Simulation summary

With r2SCAN+rVV10, we obtain for the reaction C4H9S* + H2O → BuSH + OH* at a full inhibitor layer of butanethiol (bound by BuSH → C4H9S* + ½ H2; 5.7 per nm²) on Ru(0001) (clean surface) (1.57 nm² cell) (remark: this method missed its lab check on layers' densities and losses) a ΔE, separated reactants → adsorbed products of 0.85 eV, an overall energy change of reaction from isolated reactants to isolated products of 2.15 eV, an E(separated products) − E(separated reactants), with the surface annealed of 1.51 eV and an energy of desorption of the volatile product of 1.30 eV.
Calculations on Al(CH3)I* dissociation into AlI* and CH3* on Mo(110) with optB88-vdW//rev-vdW-DF2 (remark: this method puts whole depositions too far uphill; an adsorbate has partly split; a pose with a barely broken bond is lower) yield a ΔE_rxn (species adsorbed separately) of 0.15 eV.
Calculations on the reaction [C4H9O3P]H* + Hf(NMe2)4 → [C4H9O3P]Hf(NMe2)3* + HNMe2 (Hf(NMe2)4 = tetrakis(dimethylamido)hafnium) at a full inhibitor layer of butylphosphonic acid (bound by BuPO3H2 + OH* → PC4H10O3* + H2O; 3.4 per nm²), less one molecule per cell, on non-crystalline SiO2 with 4.1 surface OH groups per square nanometer (1.45 nm² cell) with rev-vdW-DF2//r2SCAN+rVV10 (remark: not checked against measurements; a chelated product may be lower; one patch of a glass that a learned potential made; the slab has a lower form) yield a ΔE, separated reactants → adsorbed products of -2.69 eV and an overall energy change of reaction from isolated reactants to isolated products of -1.88 eV.